Calculated properties

compound; case; method; remark; result
H/Ge(100)-(2×1) (1 H on each dimer atom); ordered monolayer of the alkene C14H12 (Ge-H* + R-CH=CH2 → Ge-CH2CH2R*, R = biphenyl-4-yl), packing density 3.13 molecules/nm², 2 per supercell; BEEF-vdW on rev-vdW-DF2 geometries; not checked against measurements; grafting energy per molecule from the vapour onto the ungrafted surface (favourable when negative) -1.53 eV
gaseous TaMe; name: methyltantalum; binary-encounter-Bethe (BEB) theory on G0W0 levels//ωB97X-D3(BJ); not checked against measurements; "total cross section for ionization by electron impact at 50 eV 11.1 Å²; total cross section for ionization by electron impact at 70 eV 10.9 Å²; total cross section for ionization by electron impact at 100 eV 10.1 Å²; total cross section for ionization by electron impact at 200 eV 7.51 Å²; total cross section for ionization by electron impact at 500 eV 4.23 Å²; total cross section for ionization by electron impact at 1000 eV 2.52 Å²"